Simulation summary

C18H28N4O2S2Si (space group P-1) | r2SCAN+rVV10 | 2p orbital population per N atom (occupied states) 3.8 | occupied N 2p band center relative to the valence band maximum -4.41 eV | 1s orbital population per H atom (occupied states) 0.7 | occupied H 1s band center relative to the valence band maximum -4.82 eV | 3p orbital population per Si atom (occupied states) 1.3 | occupied Si 3p band center relative to the valence band maximum -7.46 eV
Sc2AlSi2 (space group C2/m) | r²SCAN | 3d orbital population per Sc atom (occupied states) 2.0 | occupied Sc 3d band centre relative to E_F -1.88 eV | 3p orbital population per Al atom (occupied states) 2.2 | occupied Al 3p band centre relative to E_F -4.32 eV | 3p orbital population per Si atom (occupied states) 3.1 | occupied Si 3p band centre relative to E_F -3.51 eV
C12H8N2O4Se (space group C2/c) | r2SCAN+rVV10 | 2p orbital population per C atom (occupied states) 2.8 | occupied C 2p band center relative to the valence band maximum -5.20 eV | 1s orbital population per H atom (occupied states) 0.7 | occupied H 1s band center relative to the valence band maximum -6.32 eV | 2p orbital population per O atom (occupied states) 4.4 | occupied O 2p band center relative to the valence band maximum -4.05 eV
C6H8Li2O10S2 (space group P-1) | r2SCAN+rVV10 | 1s orbital population per H atom (occupied states) 0.4 | occupied H 1s band center relative to the valence band maximum -7.15 eV | 2p orbital population per C atom (occupied states) 2.8 | occupied C 2p band center relative to the valence band maximum -5.08 eV | 2p orbital population per O atom (occupied states) 4.9 | occupied O 2p band center relative to the valence band maximum -4.06 eV
Sr8As5I (space group I-4) | r2SCAN+rVV10 | 4s orbital population per As atom (occupied states) 1.8 | occupied As 4s band center relative to the valence band maximum -9.13 eV | 4p orbital population per As atom (occupied states) 5.0 | occupied As 4p band center relative to the valence band maximum -1.07 eV | 5p orbital population per I atom (occupied states) 5.7 | occupied I 5p band center relative to the valence band maximum -4.74 eV
AgAl3 (space group Pmmn) | r²SCAN | 4d orbital population per Ag atom (occupied states) 9.7 | occupied Ag 4d band centre relative to E_F -5.81 eV | 3p orbital population per Al atom (occupied states) 2.2 | occupied Al 3p band centre relative to E_F -4.42 eV
Gd2TeI2 (space group R-3m) | r2SCAN+rVV10 | 5d orbital population per Gd atom (occupied states) 2.2 | 4f orbital population per Gd atom (occupied states) 7.1 | occupied Gd 4f band centre relative to E_F -6.32 eV | 5s orbital population per Te atom (occupied states) 1.6 | occupied Te 5s band centre relative to E_F -12.85 eV | 5p orbital population per Te atom (occupied states) 4.3
BaRuAl4 (space group Pmma) | r²SCAN | 5p orbital population per Ba atom (occupied states) 5.9 | occupied Ba 5p band centre relative to E_F -13.58 eV | 4d orbital population per Ru atom (occupied states) 7.8 | occupied Ru 4d band centre relative to E_F -2.42 eV | 3p orbital population per Al atom (occupied states) 2.2 | occupied Al 3p band centre relative to E_F -2.98 eV